At the LDA level, famatinite Cu₃SbS₄ (I-42m) ((001) plane strained biaxially by +2%) shows a density of states within about 0.2 eV of the Fermi level of 0.231 states/eV per atom.
According to PBEsol, AuPd2Sn (Ama2) has an energy of formation of -0.37 eV/atom.
At the MACE-MPA-0 (machine-learned potential) level, ZrTi₂VSi₈ (Pmm2) shows a lowest optical phonon at the zone centre (negative if imaginary) of 98.16 cm⁻¹.
According to PBEsol, HfSn₃O₈ (Pmmm) ((010)-plane biaxial strain: +4.5%, cell clamped out of plane) has an energy relative to the unstrained cell of 73.14 meV/atom and a mean in-plane stress, positive in tension of 19.33 GPa.